Computed values

DFT-r2SCAN run on amorphous oxide of In and Ga in the atomic ratio 1:2, O atom (bonded to 2 In and 2 Ga; 2.89 Å from the defect) at an O vacancy (charge 0; the missing O was bonded to 2 Ga; nearest metals Ga at 1.6 Å, Ga at 1.7 Å, Ga at 2.6 Å, In at 3.3 Å and In at 3.5 Å) (remark: not checked against measurements; a learned potential made the glass; with the core hole its sign may differ) finished: initial-state O 1s binding-energy shift (relative to its element's mean in the defect-free film) = 0.51 eV, initial-state O 1s binding-energy shift (relative to the same atom without the defect) = -0.13 eV